DFT results

Y3P2S (space group P-3m1)
functional: DFT-r2SCAN
interband ε2 at 0.5 eV: 22
interband ε2 at 0.75 eV: 3.9
interband ε2 at 1 eV: 1.3
interband ε2 at 1.25 eV: 0.59
interband ε2 at 1.5 eV: 0.34
interband ε2 at 2 eV: 1.6

Ba2CaGa2 (space group R-3m)
functional: DFT-r2SCAN
mean net atomic charge of Ba from Bader analysis: 0.99 e
mean net atomic charge of Ca from Bader analysis: 1.08 e
mean net atomic charge of Ga from Bader analysis: -1.52 e

WCoRu2 (space group P4/mmm)
functional: DFT-r2SCAN
unsigned on-site spin magnetic moment (Co, w/ SOC): 1.02 Bohr magnetons

Cu3MgScSe4 (space group P-43m)
functional: DFT-r2SCAN
bulk modulus B0: 63 GPa

BaCr4S7 (space group P2_1/c)
functional: DFT-r2SCAN
electron m* (∥ c): 0.92 mₑ
effective mass of electrons along the crystallographic b axis: 9.7 mₑ

Sc2HfZrP4 (space group P2/m)
functional: DFT-r2SCAN
enthalpy of formation: -1.6 eV/atom

CuInZrTe3 (space group Cmcm)
functional: r2SCAN+rVV10
zirconium 4d band centre (filled states only, Fermi level at zero): -3.03 eV
number of electrons in occupied 5s states per Te atom: 1.7
tellurium 5s band centre (filled states only, Fermi level at zero): -11.70 eV
number of electrons in occupied 5p states per Te atom: 4.5
tellurium 5p band centre (filled states only, Fermi level at zero): -3.27 eV

Sr4Pt2Zn3 (space group C2/m)
functional: DFT-r2SCAN
width of the hyperbolic region: 0.00 eV
average imaginary part of the interband relative permittivity (800–2500 nm): 32

La5BiTe4 (space group I4/mmm)
functional: r2SCAN+rVV10
number of electrons in occupied 5d states per La atom: 2.2
number of electrons in occupied 4f states per La atom: 0.2
lanthanum 4f band centre (filled states only, Fermi level at zero): -1.91 eV
number of electrons in occupied 6s states per Bi atom: 1.5
bismuth 6s band centre (filled states only, Fermi level at zero): -10.94 eV
number of electrons in occupied 6p states per Bi atom: 3.7

Mn2SbAs (space group P-6m2), recoil-free γ-ray resonance absorption by antimony-121
functional: DFT-r2SCAN
isomeric shift of Sb referred to InSb: -0.14 mm/s
Sb quadrupole interaction eQV_zz: -0.43 mm/s
Vzz(Sb): 0.97 ×10²¹ V/m²
η of the EFG at Sb: 0.00

half-Heusler ZrRhBi
functional: r2SCAN + spin-orbit coupling
spin-orbit split-off energy: 0.31 eV
magnitude of the valence-band spin splitting: 0.00 meV
conduction-band spin splitting: 41 meV
conduction band spin splitting parameter αc: 0.37 eV Å

Au2O(TeO3)2 (space group Pba2)
functional: r2SCAN+rVV10
mh* along b: 2.8 mₑ
hole effective mass along the c axis: 2.9 mₑ
effective mass of holes in the a direction: 11 mₑ

GdAuS2 (space group R-3m)
functional: r2SCAN+rVV10
unsigned on-site spin magnetic moment (Gd, w/ SOC): 6.93 Bohr magnetons

Sc2Te3 (space group Immm)
functional: r2SCAN+rVV10
dE_g/dP: -101 meV/GPa
theoretical volume deformation potential of the band gap aV: 3.78 eV
theoretical aV (lowest direct gap): 0.40 eV
bulk modulus −V(∂P/∂V): 37.4 GPa

KAsP2S6 (space group P2_1)
functional: r2SCAN+rVV10
nearest-neighbour bond length d(P–S): 1.96 angstrom
nearest-neighbour bond length d(As–S): 2.32 angstrom
nearest-neighbour bond length d(K–S): 3.17 angstrom

MnP4O12 (space group P2_1/c)
functional: r2SCAN+U
Vzz(Mn): -1.72 ×10²¹ V/m²
η of the EFG at Mn: 0.78
Mn NQCC (absolute value): 13.7 MHz
frequency of the uppermost Mn NQR line: 3.76 MHz

Sr2PtBiN (space group P4/mmm)
functional: r2SCAN+rVV10
CIELAB lightness L*: 76
CIELAB a*: -3
CIELAB b*: 1
C*ab: 3

Ba3Mg2Ag2Au4 (space group P-3m1)
functional: DFT-r2SCAN
enthalpy of formation: -0.6 eV/atom

La2MgCu3Zn4 (space group P-4m2)
functional: DFT-r2SCAN
Vzz(La): 3.96 ×10²¹ V/m²
η of the EFG at La: 0.51
La NQCC (absolute value): 19.7 MHz
frequency of the uppermost La NQR line: 4.11 MHz
Vzz(Mg): -0.97 ×10²¹ V/m²
η of the EFG at Mg: 0.00

Ba2ThS6 (space group P4_2/nmc)
functional: r2SCAN+rVV10
bulk modulus B0: 52 GPa

Y3BiSe6 (space group P2_1/m)
functional: r2SCAN+rVV10
conduction-band density-of-states effective mass: 2.2 mₑ
conduction-band effective DOS at 300 K: 8.1e+19 cm⁻³
spacing of the two lowest CBs: 0.05 eV
mh: 1.2 mₑ
mdh*: 1.7 mₑ
Nv at 300 K: 5.7e+19 cm⁻³

Na3Cr3VSe8 (space group R-3m)
functional: DFT-HSE06
theoretical Eg^dir: 0.37 eV

MnNiAl2 (space group P4/mmm)
functional: DFT-r2SCAN
enthalpy of formation: -0.4 eV/atom

Y6C2Bi3 (space group I4/mmm)
functional: r2SCAN+rVV10
CIELAB lightness L*: 69
CIELAB a*: -2
CIELAB b*: 0.00
C*ab: 2

Ba4Bi3MgO12 (space group Im-3m)
functional: DFT-r2SCAN
modulus of rigidity (G): 74.9 GPa
tensile modulus: 186 GPa
Poisson ratio: 0.24
density: 7.53 g/cc
bulk modulus −V(∂P/∂V): 118 GPa
universal anisotropic index: 0.02

Rh2MnIn (space group P4/mmm)
functional: DFT-r2SCAN
number of electrons in occupied 4d states per Rh atom: 8.5
rhodium 4d band centre (filled states only, Fermi level at zero): -2.20 eV
number of electrons in occupied 3d states per Mn atom: 5.4
manganese 3d band centre (filled states only, Fermi level at zero): -2.79 eV
number of electrons in occupied 5s states per In atom: 1.1
indium 5s band centre (filled states only, Fermi level at zero): -6.63 eV

La4GeSbTe2 (space group P2/m)
functional: r2SCAN+rVV10
La 5d PDOS at EF (states/eV/La atom): 0.43
La 4f PDOS at EF (states/eV/La atom): 0.061
Ge 4s PDOS at EF (states/eV/Ge atom): 0.001
Ge 4p PDOS at EF (states/eV/Ge atom): 0.10
Sb 5s PDOS at EF (states/eV/Sb atom): 0.001
Sb 5p PDOS at EF (states/eV/Sb atom): 0.063

NiIrO4 (space group I4_1md)
functional: r2SCAN+U
ωp: 1.96 eV
square root of the mean-square Fermi velocity: 1.97 ×10⁵ m/s
resistivity–mean free path product (ρλ): 27.1 ×10⁻¹⁶ Ω m²
minimum plasma frequency: 1.53 eV
largest principal plasma frequency: 2.14 eV
ρ0λ along the best axis: 23.0 ×10⁻¹⁶ Ω m²

Na2Sr7Al6F34 (space group C2/m)
functional: DFT-r2SCAN
energy offset between the first and second valence bands: 0.00 eV

Li5FeBr8 (space group Cmmm)
functional: r2SCAN+U shifted to the HSE06 gap
theoretical absorption threshold measured from the band-gap energy: 0.07 eV
photon energy at which the direct absorption coefficient reaches 10 μm⁻¹: 2.87 eV
direct optical absorption coefficient α at λ = 589 nm: 0.00 per μm
η_max of an ideal 0.5 μm thick solar cell (direct transitions only): 8.6 %

LiAgInF5 (space group C2/c)
functional: DFT-r2SCAN
effective electron mass at 10° to the a* axis: 0.54 mₑ
effective mass of electrons along the crystallographic b axis: 0.59 mₑ
effective electron mass at 10° to the c direction: 0.63 mₑ

quaternary Heusler MnFeCoSi
functional: DFT-r2SCAN
reflectance trough wavelength: 540 nm
R_min at the reflectivity dip: 44 %